DFT results

PBEsol ΔSCF on HSE06 geometries predicts that an O atom (bonded to 4 Hf at 2.15 to 2.33 Å; 1.8 Å into the amorphous HfO2 from the interface) in a stack of HfO2 on (110) GaAs (remark: atoms' shifts narrowly missed their lab check; one small model of the interface) has an O 1s XPS peak shift towards higher binding energy from the average position inside the amorphous HfO2 of 0.04 eV, a ΔEB(O 1s, initial state) relative to the amorphous HfO2 interior mean of 0.26 eV and a core-hole screening contribution to the O 1s shift with respect to the average line in the interior of the amorphous HfO2 of -0.22 eV.
HSE06 ΔSCF gives an O atom (bonded to 1 Al at 1.83 Å and 3 Hf at 2.12 to 2.30 Å; 2.6 Å from the defect's centre; 0.6 Å into the amorphous HfO2 from the interface) at an O vacancy (charge -2; 0.5 Å into the amorphous Al2O3 from the interface) in a stack of amorphous Al2O3 capped with amorphous HfO2 (remark: atoms' shifts narrowly missed their lab check; one small model of the interface) a core-level shift (CLS) of O 1s from its mean binding energy inside the pristine (defect-free) amorphous HfO2 of 0.39 eV.
r2SCAN ΔSCF predicts that H_i-Vac_Si in α-quartz silica (charge -1, atom: O with 1 H at 1.07 Å and 1 Si at 1.58 Å, 1.1 Å from the defect) (remark: such values missed their lab check) has an O 1s BE shift vs. pristine crystal of -2.44 eV, an initial-state term of ΔEB(O 1s) (defective minus perfect crystal) of -2.25 eV and a core-hole screening component of the oxygen 1s XPS chemical shift vs. the defect-free crystal of -0.19 eV.
HSE06 ΔSCF on r2SCAN geometries predicts that a random atom in amorphous In-Ga-Zn-O (In:Ga:Zn = 3:1:1) (defect-free) (remark: not checked against measurements; a learned potential made the glass) has a mean O 1s core-level binding-energy shift over the 5 sites bonded to 3 In (relative to the O mean in the defect-free film) of -0.43 eV, an O 1s XPS binding energy shift from the oxygen average of the defect-free film, mean of the 7 sites coordinated to 3 In and 1 Ga of 0.30 eV, a mean O 1s core-level binding-energy shift over the 4 sites bonded to 4 In (relative to the O mean in the defect-free film) of -0.04 eV, a mean Zn 2p core-level binding-energy shift over 8 sites (relative to the Zn mean in the defect-free film) of -0.10 eV, a Zn 2p core-level shift (CLS) from the mean Zn 2p BE of the defect-free film, minimum across 8 sites of -0.33 eV and a XPS binding-energy shift of Zn 2p from the zinc average in the defect-free film (highest value among 8 sites) of 0.11 eV.